Compound, Space group, System, Method, Electron effective mass [m_e]
Al₇NP₆, "R3m, no. 160", keeping the Ga₇NP₆ lattice, DFT (r2SCAN), 0.35
CaSrO₂, "R3̄m, no. 166", -1% (0001) biaxial strain, DFT (r2SCAN), 0.53
In2B3N5, I-4m2, at 4 GPa, DFT-PBEsol, 0.19
LiAlSe2, I-42d, -, hybrid DFT (HSE06), 0.39